Simulation summary

## chalcopyrite zinc tin arsenide, point defect Hf$_\text{Sn}$, on 1 of 8 sublattice sites
PBEsol results
substitution energy: -0.16 eV

## SnSi3C2Ge2 in Pm, Bi substituting for Sn (site 1 of 2), 1 in 4
HSE06 results
remark: doubtful: it includes the strain energy of another functional's geometry
substitution energy: 1.89 eV

## TaW$_3$S$_4$Se$_4$ in Pm, point defect Nb$_\text{W}$ (site 3 of 3), on 1 of 6 sublattice sites
rVV10 results
substitution energy: -0.91 eV

## SrTaNO$_2$ in P4mm, point defect S$_\text{N}$, on 1 of 6 sublattice sites
PET-OMAD-S (machine-learned potential) results
substitution energy: -0.05 eV

## Ba$_2$AgB$_2$O$_6$ in C2/m, point defect C$_\text{B}$, on 1 of 6 sublattice sites
PBEsol results
substitution energy: 1.75 eV

## LaAg4Zn in F-43m, Zr substituting for La, 1 in 4
vdW-DF3-opt2 results
remark: doubtful: it includes the strain energy of another functional's geometry
substitution energy: 1.69 eV

## dicobalt boride (Co$_2$B) in I4/mcm, point defect Pd$_\text{Co}$, on 1 of 16 sublattice sites
HSE06 results
remark: doubtful: the cells may be in different spin or electronic states, so their differences needn't come from the stated change
substitution energy: -0.60 eV

## SrP$_2$ in P2$_1$/c, point defect As$_\text{P}$ (site 2 of 3), on 1 of 24 sublattice sites
r2SCAN+D3(BJ) results
substitution energy: 0.13 eV

## cubic cadmium telluride, point defect Pd$_\text{Cd}$, on 1 of 16 sublattice sites
LDA results
remark: doubtful
substitution energy: 1.30 eV

## Ti$_4$Zr$_2$C$_5$ in C2/m, point defect Na$_\text{Zr}$, on 1 of 6 sublattice sites
PBEsol results
substitution energy: 4.35 eV

## Y2CdSe4 in I41/amd, P substituting for Se, 1 in 16
LDA results
remark: doubtful: it includes the strain energy of another functional's geometry
substitution energy: 2.45 eV

## hexagonal yttrium disilicide, point defect Sn$_\text{Y}$, on 1 of 8 sublattice sites
r2SCAN results
substitution energy: 4.05 eV

## ilmenite-type magnesium metagermanate in R$\bar{3}$, point defect Pb$_\text{Mg}$, on 1 of 8 sublattice sites
HSE06 results
remark: doubtful: it includes the strain energy of another functional's geometry
substitution energy: 6.33 eV

## BaLaAl2Ge2 in P-3m1, Ga substituting for Al, 1 in 8
PBEsol results
substitution energy: -0.20 eV

## MgNiAu$_6$ in P4/mmm, point defect Cu$_\text{Ni}$, on 1 of 4 sublattice sites
HSE06 results
substitution energy: -0.73 eV

## Sr2CdO3 in Imm2, Hg substituting for Cd, 1 in 5
AM05 results
remark: doubtful: it includes the strain energy of another functional's geometry
substitution energy: 1.03 eV